Simulation summary

CdSiO3 (P21/c), +2% uniaxial strain along [010], other dimensions held
functional: PBEsol
static dielectric constant: 9.5

TiTa₂Mo₄ (No. 12)
functional: PET-OMAD-S (machine-learned potential)
VRH shear modulus G: 65.27 GPa
VRH Young's modulus: 176.9 GPa
isotropic Poisson ratio (VRH): 0.355
longitudinal wave velocity of the polycrystalline aggregate: 4.967 km s⁻¹
polycrystalline transverse sound velocity: 2.355 km s⁻¹
Debye temperature from elastic wave velocities: 313.1 K

VPt₂Ge (No. 139)
functional: PET-OMat-S (machine-learned potential)
remark: not the ground state
lowest q = 0 optical phonon frequency ν_opt (minus sign if imaginary): 76.34 cm⁻¹

PbSrTi₂O₆ (No. 123), P = 6 GPa
functional: HSE06
theoretical lowest direct bandgap: 3.375 eV